CoFeB$_2$ (space group Amm2, No. 38)
functional: MACE-MPA-0 (machine-learned potential)
volume: 8 Å³ per atom

BAl4As4Sb (space group I-4m2), +1.5% shear strain between [100] and [001]
functional: HSE06 hybrid DFT
remark: without LO-TO splitting
highest phonon wavenumber at q = 0 (without LO–TO splitting): 576 cm⁻¹

Ti4CoNi7 (space group P2/m)
functional: DFT (PBEsol)
electronic density of states near the Fermi level (within about 0.4 eV): 1.305 states/eV per atom
VRH shear modulus G: 105.6 GPa
isotropic Young's modulus in the Voigt–Reuss–Hill (VRH) scheme: 270.9 GPa
ω$_{max}$(Γ) of the simulation cell: 419.2 cm⁻¹
VRH Poisson's ratio: 0.283
speed of sound (longitudinal, polycrystalline): 6.774 km/s

Cd$_2$Fe$_3$Si (space group R$\bar{3}$m, No. 166), +2.4% biaxial strain in the (0001) plane, other dimensions held
functional: HSE06 hybrid DFT
electronic density of states near the Fermi level (within about 0.2 eV): 0.263 states/eV per atom
near-E$_F$ spin polarization: -40.04 %
maximum local spin moment: 3.037 μB
⟨σ$_∥$⟩ (tension positive): 5.312 GPa

MnInCd (space group Pmmm, No. 47), on the lattice of MnInAl
functional: HSE06 hybrid DFT
electronic density of states near the Fermi level (within about 0.4 eV): 0.340 states/eV per atom
maximum local spin moment: 4.083 μB

Y3PdAl3Si2 (space group P-62m)
functional: DFT (PBEsol)
electronic density of states near the Fermi level (within about 0.2 eV): 0.398 states/eV per atom
VRH shear modulus G: 67.81 GPa
isotropic Young's modulus in the Voigt–Reuss–Hill (VRH) scheme: 166.6 GPa
c$_{11}$: 168.0 GPa
c$_{12}$: 67.09 GPa
c$_{13}$: 65.54 GPa

SrMg2La (space group P4/mmm)
functional: DFT (PBEsol)
bulk resistivity at room temperature: 54 uOhm cm

CdZrGeO5 (space group C2/c)
functional: r2SCAN meta-GGA
calculated E$_g$ (direct): 3.361 eV